## Nb5MnIr4 (P4/mmm)
hybrid DFT (HSE06) results
volume: 15.4 Å³/atom

## Sr2VSe4 (I4/mmm)
DFT-PBEsol results
computed band gap: 0.00 eV

## PtCoO2 (R-3m), uniaxial [0001] strain of +3%
DFT (r2SCAN) results
volume: 10.4 Å³/atom

## Ru3Pt2Ni (C2/m)
OFR2 results
density of states within about 0.2 eV of the Fermi level: 1.240 states/eV per atom

## Mg2ScNi9 (R-3m), +2% biaxial (0001) strain at constant perpendicular cell length
DFT (r2SCAN) results
net moment: 0.26 μB/atom

## TaWS2Se2 (P-3m1)
HSE06+D3(BJ) results
density of states within about 0.4 eV of the Fermi level: 0.275 states/eV per atom

## Ba2Cu2MnO2Se2 (I4/mmm)
SevenNet-l3i5 (machine-learned potential) results
remark: without LO-TO splitting
top optical phonon: 368 cm-1

## SrHfSe3 (Amm2)
DFT-PBEsol results
remark: without LO-TO splitting
top optical phonon: 224 cm-1